{"formula": "Al(OMe)3 adsorbed on α-cristobalite SiO2(101) with 4.9 single silanols per nm²", "case": "coverage 0.61 per nm², intact", "xc": "r2SCAN+rVV10", "E_def(surface) [eV]": 0.41, "adsorbate strain energy (distortion/interaction analysis) [eV]": 0.50, "interaction energy between the deformed adsorbate and the deformed surface [eV]": -2.85, "change in nonlocal dispersion energy on adsorption [eV]": -0.33}
{"formula": "EtNH2 adsorbed on Ir(111), with a quarter layer of O in fcc hollows (2×2)", "case": "coverage 0.98 per nm², intact", "xc": "r2SCAN+rVV10", "E_def(surface) [eV]": 0.11, "adsorbate strain energy (distortion/interaction analysis) [eV]": 0.04, "interaction energy between the deformed adsorbate and the deformed surface [eV]": -2.13, "change in nonlocal dispersion energy on adsorption [eV]": -0.37}
{"formula": "SiHMe3 adsorbed on Si(111), with one H on each top Si atom", "case": "coverage 0.87 per nm², intact", "xc": "r2SCAN+rVV10", "E_def(surface) [eV]": 0.00, "adsorbate strain energy (distortion/interaction analysis) [eV]": 0.00, "interaction energy between the deformed adsorbate and the deformed surface [eV]": -0.25, "change in nonlocal dispersion energy on adsorption [eV]": -0.22}
{"formula": "atomic Br adsorbed on bare NiSi(010), in the setting Pnma, whose b is the shortest axis", "case": "coverage 0.89 per nm²", "xc": "r2SCAN+rVV10", "remark": "the thin slab distorts; the surface is metastable, as it has a lower form", "E_def(surface) [eV]": 0.05, "interaction energy between the deformed adsorbate and the deformed surface [eV]": -3.46, "change in nonlocal dispersion energy on adsorption [eV]": -0.16, "adsorption-induced change in zero-point energy [eV]": 0.02, "maximum adsorbate vibrational wavenumber (harmonic approximation) [cm⁻¹]": 416}
{"formula": "HfCp(NMe2)3 adsorbed on a free monolayer of MoS2, with one top S in 16 missing", "case": "coverage 0.72 per nm², intact", "xc": "r2SCAN+rVV10", "remark": "the gap nearly closes, so it's sensitive to the cell and method", "E_def(surface) [eV]": 0.00, "adsorbate strain energy (distortion/interaction analysis) [eV]": 0.06, "interaction energy between the deformed adsorbate and the deformed surface [eV]": -0.91, "change in nonlocal dispersion energy on adsorption [eV]": -0.69}
{"formula": "EtOH adsorbed on bare Si0.5Ge0.5(100), with buckled dimers (p(2×2))", "case": "coverage 0.82 per nm², intact", "xc": "r2SCAN+rVV10", "remark": "one random arrangement of the alloy", "E_def(surface) [eV]": 0.18, "adsorbate strain energy (distortion/interaction analysis) [eV]": 0.08, "interaction energy between the deformed adsorbate and the deformed surface [eV]": -1.55, "change in nonlocal dispersion energy on adsorption [eV]": -0.24}
{"formula": "NO2 adsorbate on a hydroxylated α-Al2O3(0001) surface with a bridging OH coverage of 15.3 per nm²", "case": "coverage 0.73 per nm², intact", "xc": "r2SCAN+rVV10", "E_def(surface) [eV]": 0.02, "adsorbate strain energy (distortion/interaction analysis) [eV]": 0.01, "interaction energy between the deformed adsorbate and the deformed surface [eV]": -0.40, "change in nonlocal dispersion energy on adsorption [eV]": -0.14, "adsorption-induced change in zero-point energy [eV]": 0.03, "maximum adsorbate vibrational wavenumber (harmonic approximation) [cm⁻¹]": 1663}
{"formula": "HCl on AlN(0001) with F:top-Al = 3:4", "case": "coverage 1.00 per nm², intact", "xc": "r2SCAN+rVV10", "remark": "the slab has an unscreened polarization field; at best metastable, as a reacted form is lower in r2SCAN+rVV10; a bond of the surface opens", "E_def(surface) [eV]": 0.53, "adsorbate strain energy (distortion/interaction analysis) [eV]": 0.21, "interaction energy between the deformed adsorbate and the deformed surface [eV]": -1.94, "change in nonlocal dispersion energy on adsorption [eV]": -0.16, "adsorption-induced change in zero-point energy [eV]": 0.06, "maximum adsorbate vibrational wavenumber (harmonic approximation) [cm⁻¹]": 1571}